Computed values

[B3LYP-D4/C-PCM] aqueous SiF3-OSn(OH)3, before any attack on the bond shown by the dash: internuclear distance of the scissile Si–O bond to the leaving group = 1.573 Å
[HSE] ordered Hf0.5Zr0.5O2 (space group Pc, no. 7), W substitutional on Hf neighboring a La substitutional on Zr (W_{Hf}–La_{Zr}), polar orthorhombic phase, Hf and Zr in alternate (001) planes, charge -3, spin 1, about C1 symmetry, nucleus: O with 1 Hf at 2.06 Å, 1 W at 2.11 Å, 1 Zr at 2.12 Å and 1 La at 2.65 Å, 2.11 Å from the atom with the most spin: a_iso(¹⁷O) = 1.74 MHz, A_dip(¹⁷O) (A∥ = A_iso + 2A_dip) = 2.82 MHz, ¹⁷O C_Q = -2.45 MHz, asymmetry parameter η = 0.80, ∫(ρ↑ − ρ↓) dV over the atom's Voronoi cell = 0.079 electrons, integrated p spin density inside the atomic PAW sphere = 0.018 electrons
[r²SCAN on r²SCAN+rVV10 geometries] bare monoclinic-phase ZrO2 (-111) substrate, C atom (bonded to 3 H and Al; one of 2 alike) of intact adsorbed AlMe2(OiPr), 0.75 nm⁻² coverage: Bader charge on C in the ground state = -0.79 e, final-state partial charge on C from Bader analysis, including the charge of the core hole = -1.39 e, Bader electron gain ΔN of the adsorbate in response to core ionization (overestimates the transferred charge) = 0.13
[B2GP-PLYP-D3(BJ)//ωB97X-D3(BJ)] gas-phase dissociative electron attachment e⁻ + Ti(MeCp)H3 → TiH3 + MeCp⁻ (remark: not checked against measurements): thermodynamic threshold (T = 0 K) = 2.52 eV